Calculated properties

According to OFR2, ReO3 (P6/mmm) (remark: doubtful: it includes the strain energy of another functional's geometry) has an enthalpy of formation of -1.29 eV atom⁻¹. In experiments on ReO3 (cubic, Pm-3m), the formation enthalpy is -610.9 kJ/mol (298 K).
According to AM05, Ca3HfTi2Ir3Ga3 (Imm2) (remark: doubtful: it includes the strain energy of another functional's geometry) has an enthalpy of formation of -0.41 eV atom⁻¹.
According to r2SCAN-L, Mg4IrPtAl2 (P-6m2) (remark: doubtful: it includes the strain energy of another functional's geometry) has an enthalpy of formation of -0.63 eV atom⁻¹.
At the BEEF-vdW level, Ti6RhCu (I4/mmm) (remark: doubtful: it includes the strain energy of another functional's geometry) shows an enthalpy of formation of -0.23 eV atom⁻¹.
At the r2SCAN level, W4Mn5Cr3Ge2Si2 (Fmm2) shows an enthalpy of formation of 0.12 eV atom⁻¹.
At the r2SCAN+SOC level, Ba5Sr3Ca2Zn2 (Imm2) shows an enthalpy of formation of -0.05 eV atom⁻¹.
According to r2SCAN, SnSi2Ge3 (Cmc21) has an enthalpy of formation of 0.08 eV atom⁻¹.
According to optB86b-vdW, VCr (Fd-3m) (remark: doubtful: it includes the strain energy of another functional's geometry) has an enthalpy of formation of -0.05 eV atom⁻¹.
According to N12, In5N2AsSb2 (Cm) (remark: doubtful: it includes the strain energy of another functional's geometry) has an enthalpy of formation of 0.21 eV atom⁻¹.
At the r2SCAN level, Pd6In2SnSb (Pmm2) shows an enthalpy of formation of -0.43 eV atom⁻¹.
According to LDA, a two-dimensional (2D) nanosheet of ZrSnSe4 (Imm2) (layer count 1) has an enthalpy of formation of -0.78 eV atom⁻¹.
At the LAK level, W2Co3Cu3 (R32) (remark: doubtful: it includes the strain energy of another functional's geometry) shows an enthalpy of formation of 0.46 eV atom⁻¹.